Calculated properties

Within r2SCAN, LiCuSnO4 in C2/m is found to have a cell volume per atom of 11.3 A^3/atom. monoclinic SrLaO in No. 12 was studied in r2SCAN+rVV10, where its cell volume per atom equals 37.3 A^3/atom.